DFT results

| Formula | Symmetry | Case | Functional | Remark | CBM effective mass [m_0] |
|---|---|---|---|---|---|
| O | C2/m | - | PBEsol+D3(BJ) | doubtful | 1.47 |
| ferroelectric LiTaO3 | R3c | +2.25% shear strain between [0001] and [11-20] | SOGGA | - | 0.87 |
| C4H4N8O2 | P21/c | +1.2% uniaxial strain along [001] | HSE06+D3 | - | 5.59 |
| barium lead telluride (BaPb2Te3) | P-3m1 | -1% biaxial strain in the (0001) plane | rMS-RPBEl | - | 0.20 |
| wurtzite MgSe | P6_3mc | -1.5% uniaxial strain along [11-20] | DFT-PBEsol | - | 0.19 |
| 2H-GaS | - | +0.75% uniaxial strain along [11-20] | r2SCAN+D4 | - | 0.48 |
| CaMnTeSO8 | P3m1 | on the lattice of CaMgTeSO8 | DFT-PBEsol | - | 0.59 |
| HgInTeI | P3m1 | +0.8% biaxial strain in the (0001) plane | optB88-vdW | - | 0.12 |
| YTaN2O | P3_221 | - | DFT-PBEsol | - | 0.50 |
| C6H4Br2O2Se | Pc | at 0.5 GPa | rVV10 | doubtful | 0.86 |
| LiIO3 | P6_3 | +1% uniaxial strain along [0001] | DFT (r2SCAN) | - | 0.75 |
| C4H4N6S2 | C2/c | at 2 GPa | HLE16 | doubtful | 6.25 |
| Cs4Ge2Cl4IBr3 | Amm2 | - | hybrid DFT (HSE06) | - | 0.29 |
| MgCd3Se2Te2 | Cmm2 | - | TASK | - | 0.18 |
| Ba4AsTe2I | I4/mmm | - | M06-SX | - | 0.33 |
| scandium gallium aluminum phosphide (Sc3Ga2Al3P8) | Cmm2 | - | DFT-PBEsol | - | 0.35 |
| lithium tantalum bismuth oxide (Li6TaBiO8) | Fmm2 | -2% uniaxial strain along [010] | r2SCAN+SOC | - | 1.11 |
| NiGaF5 | Immm | - | DFT-PBEsol | doubtful | 4.09 |
| C18H8N4O2 | C2/m | - | r2SCAN+D3(BJ) | doubtful | 1.46 |
| C10H12P2O8S2 | P-1 | - | rVV10 | doubtful | 2.57 |
| chalcopyrite AgAlTe2 | - | -3% biaxial strain in the (100) plane | mBJ | - | 0.18 |
| ZnAs2Te | R3m | +1% biaxial strain in the (0001) plane | v2-sregTM | doubtful | 0.17 |
| C12H10Cl2CdN2O4 | P-1 | - | HSE06+D3(BJ) | doubtful | 6.00 |
| BaSrAl4O8 | P1 | - | DFT-PBEsol | - | 0.41 |